Simulation summary

| formula | space group | case | theory | remark | principal ⁷³Ge hyperfine value (smallest in size) [MHz] | principal ⁷³Ge hyperfine value (middle in size) [MHz] | principal ⁷³Ge hyperfine value (largest in size) [MHz] |
|---|---|---|---|---|---|---|---|
| rutile GeO2 | P42/mnm | N on O's site next to N on O's site, charge +1, spin 1/2, about C1 symmetry, nucleus: Ge with 5 O at 1.86 to 1.94 Å and 1 N at 1.96 Å, 2.74 Å from the atom with the most spin | hybrid DFT (HSE06) | this charge is never the stable one; the isotropic part lacks core polarization | -21.5 | -21.7 | -25.6 |